SnCl(OH)2 + Cl channel of gas-phase SnCl2(OH)2 dissociation by r²SCAN-D4//ωB97X-D3(BJ) (remark: not checked against measurements) => BDE at 0 K 3.56 eV
gas-phase dissociation ZnEt(iBu) → Zn(iBu) + C2H5 by ωB97M-V//ωB97X-D3(BJ) (remark: not checked against measurements) => BDE at 0 K 2.85 eV